First-principles data

Formula & Case & Theory & Shortest bond from adsorbate O to surface Pt [Å] \\
\hline
O2 adsorbed on Pt(111), with a quarter layer of O in fcc hollows (2×2) & coverage 0.94 per nm², intact & RPBE & 2.15 \\